Computed values

We ran optB88-vdW//rev-vdW-DF2 on the step from cyclo[CH2CHCHCHCHCHCHCH]* and O* (initial state) to cyclo[CCHCH2CHCHCHCHCH]* and OH* (final state) on the Cu(111) facet (remark: not checked against measurements) and found that its ΔE of reaction with adsorbates at infinite separation is 0.32 eV.

We ran HSE06-D3(BJ)//r2SCAN+rVV10 on the reaction Hf(NMe2)4 → HfC8H24N4(H)* (in which the surface's O-H bond parts, with what it took from the surface in brackets; Hf(NMe2)4 = tetrakis(dimethylamido)hafnium) at a full inhibitor layer of hexanethiol (bound by HexSH + OH* → C6H13S* + H2O; 4.2 per nm²), less one molecule per cell, on amorphous HfO2 film surface with an areal OH density of 6.7/nm² (1.19 nm² cell) (remark: not checked against measurements; one patch of a glass that a learned potential made; the reference layer relaxed to a lower form) and found that its energy change of reaction from isolated reactants to adsorbed products is -1.07 eV.

When the elementary step *SiOC(CH3)(CHC(CH3)(O)) → *acac + *Si over Ru(0001) (acac: acetylacetonate) is calculated with rev-vdW-DF2 (remark: not checked against measurements), the ΔE of reaction with adsorbates at infinite separation is -0.10 eV.

We ran optB88-vdW//rev-vdW-DF2 on H2_ad → 2 H_ad on Mo(321) with a preadsorbed H layer of 13.5 atoms nm⁻² (1.11 nm² cell) (remark: not checked against measurements) and found that its ΔE of reaction with adsorbates at infinite separation is -0.60 eV.

We ran RPBE//rev-vdW-DF2 on the Al(CH3)3* + Ti(CH3)Cl3* ⟶ Al(CH3)3Cl* + Ti(CH3)Cl2* step at the Al-terminated γ-TiAl (110) slab (remark: this method puts whole depositions too far uphill; may include the slab's own magnetism) and found that its ΔE of reaction with adsorbates at infinite separation is 0.28 eV.

We ran RPBE//rev-vdW-DF2 on breakdown of Al(CH2CHCH2)(CH3) already adsorbed on Al/Ni-terminated NiAl(110) into Al(CH2CHCH2)* and CH3* (remark: this method puts whole depositions too far uphill) and found that its ΔE of reaction with adsorbates at infinite separation is 0.53 eV.

When the reaction OH* + aniline → NHPh* + H2O on β-phase Si3N4(0001) covered by 6.0 OH and 6.0 NH per nm² (1.50 nm² cell) is calculated with ωB97M-V//r2SCAN+rVV10 (remark: not checked against measurements; the slab has a lower form), the energy change of reaction from isolated reactants to adsorbed products is 0.19 eV, the overall energy change of reaction from isolated reactants to isolated products is 0.66 eV, the reaction energy from the separated reactants to the separated products, with the surface annealed is 0.30 eV and the product desorption energy is 0.47 eV.

We ran PBE0-D3(BJ) on r2SCAN+rVV10 geometries on the reaction Si-OH + NH3 → Si-NH2 + H2O of one molecule with one Si-OH bond in a-SiO2 (1 OH per 6 Si, Si36O75H6 supercell) (lowest found in a search over such bonds) (remark: the same calculation in r2SCAN+rVV10 missed its lab check on reaction energies; the glass is a bond-switching model) and found that its energy change on reaction (starting from the free gas and the empty glass, by-product lost to the gas phase, negative if energetically favoured) is 0.32 eV.

When the reaction Si-O + H2S → Si-SH + H-O of one molecule with one Si-O bond in amorphous SiO2 (lowest found in a search over such bonds) is calculated with r2SCAN on r2SCAN+rVV10 geometries (remark: the same calculation in r2SCAN+rVV10 missed its lab check on reaction energies; a learned potential made the glass), the ΔE_rxn (vs. free molecule + empty glass, negative = favourable) is 0.25 eV.

We ran RPBE//rev-vdW-DF2 on the reaction SiHCl3* → SiCl3* + H* on Si-terminated tetragonal MoSi2(112) (remark: not checked against measurements) and found that its ΔE of reaction with adsorbates at infinite separation is -1.19 eV.

We ran RPBE//rev-vdW-DF2 on the reaction (MeCp)* → cyclo[C(CH2)CHCHCHCH]* + H* on Ir(211) (remark: not checked against measurements) and found that its ΔE of reaction with adsorbates at infinite separation is -0.28 eV.

We ran r2SCAN on r2SCAN+rVV10 geometries on the reaction Si-CH3 + HCl → Si-Cl + CH4 of one molecule with one Si-CH3 bond in hydrogenated a-SiC containing 42 atom % H (Si40C44H60 supercell) (mean over 3 typical bonds) (remark: the same calculation in r2SCAN+rVV10 missed its lab check on reaction energies; the glass is a bond-switching model) and found that its energy change on reaction (starting from the free gas and the empty glass, by-product lost to the gas phase, negative if energetically favoured) is -1.30 eV.

When the reaction Me-amd* → CH3NC(CH3)NCH2* + H* on Al/Sc-terminated Al3Sc(111) (Me-amd: N,N'-dimethylacetamidinate) is calculated with RPBE//rev-vdW-DF2 (remark: not checked against measurements), the ΔE of reaction with adsorbates at infinite separation is -0.25 eV.

When the reaction Hf(MeCp)2Me(OMe) → C14H19HfO* + H* (by C-H scission; Hf(MeCp)2Me(OMe) = methoxo(methyl)bis(methylcyclopentadienyl)hafnium) at a full inhibitor layer of acetylacetone (enol) (bound by Hacac → C5H7O2* + ½ H2; 2.7 per nm²) on bare W(110) (1.48 nm² cell) is calculated with rev-vdW-DF2//r2SCAN+rVV10 (remark: not checked against measurements), the energy change of reaction from isolated reactants to adsorbed products is 0.38 eV.

We ran r2SCAN+rVV10//rev-vdW-DF2 on dissociation of adsorbed CO into C* and O* on Pt(111) (remark: not checked against measurements) and found that its ΔE of reaction with adsorbates at infinite separation is 1.47 eV.

We ran optB88-vdW//rev-vdW-DF2 on the reaction cyclo[CH2CH2CH2CH2CH2CH2]* → cyclo[CH2CH2CH2CH2CH2CH]* + H* on Si-terminated C54-TiSi2(111) (remark: not checked against measurements) and found that its ΔE of reaction with adsorbates at infinite separation is 0.17 eV.

When the reaction PH2* + H* → PH* + H2(g) (elimination from an adsorbed fragment; the group's H leaves with the other site's H) at the two atoms of one dimer (Ge-PH2 and Ge-H) on otherwise H-covered Si(001) with a (2×1) reconstruction (2.36 nm² cell) is calculated with r2SCAN+rVV10 (remark: not checked against measurements), the reaction energy including product desorption, at the best site found is 1.09 eV.

When hydrogen loss from adsorbed CNH (CNH* → CN* + H*) on the Ni/Si-terminated NiSi(010) slab with bulk axes b < a < c is calculated with r2SCAN+rVV10//rev-vdW-DF2 (remark: not checked against measurements), the ΔE of reaction with adsorbates at infinite separation is -0.23 eV.

When the Rh(CH2CHCH2)(CO)2 + H → Rh(CO)2 + CH3CHCH2 reaction with all species adsorbed on Al/Rh-terminated RhAl(110) is calculated with optB88-vdW//rev-vdW-DF2 (remark: this method puts whole depositions too far uphill), the ΔE of reaction with adsorbates at infinite separation is -0.23 eV.

We ran rev-vdW-DF2 on the reaction CH3C(CH3)NH* → CH3C(CH3)N* + H* on Al-terminated Al3Ta(110) (remark: not checked against measurements) and found that its ΔE of reaction with adsorbates at infinite separation is -0.17 eV.

We ran RPBE//rev-vdW-DF2 on the reaction CH3CH(CH3)NC(CH3)(O)NC(CH3)CH3* → CH3CH(CH3)NC(CH3)O* + CH3C(CH3)N* on Co(0001) (remark: not checked against measurements) and found that its ΔE of reaction with adsorbates at infinite separation is -1.92 eV.

When the reaction CoCl2* + SiI3* → CoCl* + SiClI3* on Si-terminated CoSi2(111) is calculated with r2SCAN+rVV10//rev-vdW-DF2 (remark: this method puts whole depositions too far uphill), the ΔE of reaction with adsorbates at infinite separation is 1.18 eV.

We ran r2SCAN+rVV10 on the reaction O-H* + ZrCl4 → O-ZrCl3* + HCl (first ligand exchange) on hydroxylated α-Al2O3(0001) with 15.3 bridging OH/nm² (1.37 nm² cell) (remark: not checked against measurements; other bonds change too) and found that its reaction energy after desorption of the gaseous product, relative to the separated reactants is -1.67 eV, its E_rxn with the gaseous product still adsorbed, relative to the separated reactants is -2.37 eV and its E_des of the gaseous product is 0.70 eV.

We ran optB88-vdW//rev-vdW-DF2 on the reaction CF2O* → CFO* + F* on Rh(211) (remark: not checked against measurements) and found that its ΔE of reaction with adsorbates at infinite separation is -1.04 eV.

We ran RPBE//rev-vdW-DF2 on CH2CNHC(ads) → CH2CNC(ads) + H(ads) on the Ni(111) surface (remark: not checked against measurements) and found that its ΔE of reaction with adsorbates at infinite separation is -0.03 eV.

We ran RPBE//rev-vdW-DF2 on the reaction Ti(N(CH3)2)3(Cp)* + H* → Ti(N(CH3)2)2(Cp)* + HN(CH3)2* on Al-terminated Al3Ti(110) (remark: this method puts whole depositions too far uphill) and found that its ΔE of reaction with adsorbates at infinite separation is -1.16 eV.

When the reaction [C2H6N]* + Ru(C6H6)(chd) → [C2H6N]Ru(C6H6)* + chd (Ru(C6H6)(chd) = (benzene)(1,3-cyclohexadiene)ruthenium) at a full inhibitor layer of bis(dimethylamino)dimethylsilane (bound by SiMe2(NMe2)2 → SiC4H12N* + C2H6N*; 1.1 per nm²) on bare TiN(100) (1.78 nm² cell) is calculated with optB88-vdW//r2SCAN+rVV10 (remark: not checked against measurements; a spectator ligand has slipped on or left its metal), the overall energy change of reaction from isolated reactants to isolated products is 0.10 eV.

We ran optB88-vdW//rev-vdW-DF2 on the reaction C2H4* → 2 CH2* on Mo/N-terminated β-Mo2N(001) (remark: not checked against measurements) and found that its ΔE of reaction with adsorbates at infinite separation is 0.12 eV.

We ran HSE06-D3(BJ)//r2SCAN+rVV10 on the etch step ClF3(g) → ClF2 (on 1 Ge) + F (on 1 Ge) (ClF3 breaking its Cl-F bond) on (100)-oriented germanium with a bare surface of tilted dimers in p(2×2) periodicity (1.28 nm² cell) (remark: not checked against measurements) and found that its E_rxn (product minus isolated reactants) is -5.30 eV.

We ran RPBE//r2SCAN+rVV10 on the etch step (*Si)2(*SiCl)GeCl → the surface without it + GeCl2(g) (GeCl2 leaving, with its neighbour's Cl; Ge in place of the reacting Si atom) on Si(100)-(2×1):Cl with one Cl on each dimer atom (1.18 nm² cell) (remark: r2SCAN+rVV10 missed its lab check on desorption; for the first to leave a perfect terrace; other bonds change too) and found that its overall reaction energy to the desorbed products is 3.37 eV.

We ran rev-vdW-DF2 on r2SCAN+rVV10 geometries on the reaction Si-C + NH3 → Si-NH2 + H-C of one molecule with one Si-C bond in Si42C10O64 model of amorphous silicon oxycarbide containing 9 at.% carbon and no hydrogen (mean over 3 typical bonds) (remark: the same calculation in r2SCAN+rVV10 missed its lab check on reaction energies; the glass is a bond-switching model) and found that its ΔE_rxn (vs. free molecule + empty glass, negative = favourable) is 1.05 eV.

We ran optB88-vdW//rev-vdW-DF2 on the reaction CH3CH2CH2CH3* → CH3CH2CH2CH2* + H* on Al-terminated RuAl(100) (remark: not checked against measurements) and found that its ΔE of reaction with adsorbates at infinite separation is 0.01 eV.